Simulation summary

Calculations on LiNi2Si in Fm-3m with r²SCAN yield a G-modulus of 70 GPa and an E of 183 GPa.
With HSE06, we obtain for monoclinic NaLiZn4In2Te8 in Pm a magnetization M of 0.00 μB per atom.
With r2SCAN+U, we obtain for monoclinic Ag3Cu8AuO6 in C2/m a ρ of 7.16 g/cm^3 and a signed distance to the hull of all other phases (positive above) of 108 meV per atom.
Calculations on rhombohedral Ba4HfTi3O12 in R3m with r²SCAN yield a maximum thickness-extensional electromechanical coupling k_t² of 11.5 %, a highest longitudinal piezoelectric charge constant of 18.6 pC/N, a piezoelectric coefficient e_33 along the direction of its maximum of 2.95 C/m2, a max. clamped-film piezoelectric constant e31,f of 1.98 C/m2, a piezoelectric voltage coefficient g_33 along the direction of its maximum of 50.1 mV m/N and a max. harvester FoM e31,f²/ε of 10.0 GPa.